DFT results

(11-24) TB in WC (WC type) by r²SCAN (remark: not checked against measurements; a lower structure may exist) => work of separation relative to the crystal's relaxed free surfaces 6.16 J/m^2
Σ13 (320)[001] symmetric tilt grain boundary in diamond-cubic Ge by r²SCAN (remark: not checked against measurements) => work of separation relative to the crystal's relaxed free surfaces 1.86 J/m^2, energy per unit area to cleave the defect-free crystal along the boundary planes 2.40 J/m^2
Hf (hcp) bicrystal with a (20-21) symmetric tilt boundary, rotation axis [1-210] by r²SCAN (remark: not checked against measurements) => work of separation relative to the crystal's relaxed free surfaces 3.41 J/m^2, energy per unit area to cleave the defect-free crystal along the boundary planes 4.04 J/m^2
Σ77 (645)[11-2] symmetric tilt grain boundary in fcc Al by r²SCAN (remark: not checked against measurements) => work of separation relative to the crystal's relaxed free surfaces 1.45 J/m^2, energy per unit area to cleave the defect-free crystal along the boundary planes 2.03 J/m^2
Σ25 (430)[001] symmetric tilt grain boundary in rock-salt ZrN by r²SCAN (remark: not checked against measurements; may depend on the cell's size) => work of separation relative to the crystal's relaxed free surfaces 3.28 J/m^2
Σ3 (77-5)/(-1 -1 11)[1-10] asymmetric tilt grain boundary in fcc Rh by r²SCAN (remark: not checked against measurements) => work of separation relative to the crystal's relaxed free surfaces 3.88 J/m^2, energy per unit area to cleave the defect-free crystal along the boundary planes 5.13 J/m^2
Σ51 (551)[1-10] symmetric tilt grain boundary in bcc W by r²SCAN (remark: not checked against measurements; may depend on the cell's size) => work of separation relative to the crystal's relaxed free surfaces 5.10 J/m^2
(310) TB in monoclinic HfO2 by r²SCAN (remark: not checked against measurements; a lower structure may exist) => work of separation relative to the crystal's relaxed free surfaces 3.00 J/m^2
the (20-23)[1-210] symmetric tilt grain boundary in hcp Ti by r²SCAN (remark: not checked against measurements; r2SCAN puts another bulk phase lower) => work of separation relative to the crystal's relaxed free surfaces 3.28 J/m^2
Σ31 (651)[-111] symmetric tilt grain boundary in bcc Ta by r²SCAN (remark: not checked against measurements; may depend on the cell's size) => work of separation relative to the crystal's relaxed free surfaces 4.38 J/m^2
(31-42) twin interface in Re (hcp) by r²SCAN (remark: not checked against measurements; may depend on the cell's size) => work of separation relative to the crystal's relaxed free surfaces 5.49 J/m^2
β-Sn (103)[010] symmetric tilt grain boundary by r²SCAN (remark: not checked against measurements; r2SCAN puts another bulk phase lower; may depend on the cell's size) => work of separation relative to the crystal's relaxed free surfaces 0.69 J/m^2